Computed values

We ran DFT-LDA on a (11-20) slab of rhombohedral ordered Sn<sub>0.25</sub>Si<sub>0.75</sub> [R3m, no. 160] (8.1 Å thick hydrogen-passivated film) (remark: doubtful: it includes the strain energy of another functional's geometry) and found that its E<sub>surf</sub> with the bulk solid and H<sub>2</sub> molecules as reference states is 0.080 J/m².

When a (100) slab of orthorhombic PdPtSi<sub>2</sub> [Pmn2<sub>1</sub>, no. 31] (film 3.6 angstroms in thickness) is calculated with MACE-MPA-0 (machine-learned potential), the γ<sub>surf</sub> is 1.11 J/m².

When the point defect In<sub>Ni</sub> in hexagonal NiSe [P6<sub>3</sub>/mmc, no. 194] (1/16 substitution) is calculated with PW91 (remark: doubtful: it includes the strain energy of another functional's geometry), the substitution energy E<sub>sub</sub> is 0.66 eV.

We ran DFT-LDA on SnGe3 [R3m] (remark: doubtful: it includes the strain energy of another functional's geometry) and found that its formation enthalpy is 0.04 eV/atom.

We ran DFT (PBEsol) on a (100) slab of tetragonal BiLa<sub>2</sub> [I4/mmm, no. 139] (film 6.9 angstroms in thickness) and found that its DOS near E<sub>F</sub> (about ±0.2 eV) is 1.590 states/eV per atom.

When a (100) slab of tetragonal Cs<sub>2</sub>FI [P4/mbm, no. 127] (film 17.4 angstroms in thickness) is calculated with vdW-DF-C09, the IP is 2.91 eV.

We ran r2SCAN meta-GGA on the point defect Sb<sub>W</sub> in hexagonal WNbO<sub>4</sub> [P-6m2, no. 187] ((0001)-oriented, in-plane biaxial strain of +1.5%, 1 of 4 sites doped) (remark: doubtful) and found that its DOS near E<sub>F</sub> (about ±0.4 eV) is 0.434 states/eV per atom.

We ran DFT-LDA on monoclinic NiPbI<sub>4</sub> [C2/m, no. 12] and found that its maximum site-projected spin moment is 1.170 μB.

When a (11-20) slab of rhombohedral BeGeAs<sub>2</sub> [R3m, no. 160] (film 7.7 angstroms in thickness) is calculated with DFT (PBE), the electron affinity is 4.68 eV.

When the neutral point defect Bi<sub>Se</sub> in a sheet of Bi<sub>2</sub>Te<sub>2</sub>Se (35-atom supercell) is calculated with DFT (PBE), the work function Φ is 5.09 eV.

When an atomically thin sheet of monoclinic ordered In<sub>0.75</sub>Ga<sub>0.25</sub>Se [Cm, no. 8] (number of layers: 2) is calculated with PBE+D3(BJ), the average nearest-neighbour interatomic distance is 2.588 angstrom, the vertical distance between the top and bottom atoms is 13.62 angstrom and the average layer-to-layer distance is 8.256 angstrom.

We ran DFT (PBEsol) on the point defect O<sub>C</sub> in cubic Hf<sub>4</sub>C<sub>3</sub>N [Pm-3m, no. 221] (1/12 substitution) and found that its DOS near E<sub>F</sub> (about ±0.4 eV) is 0.175 states/eV per atom.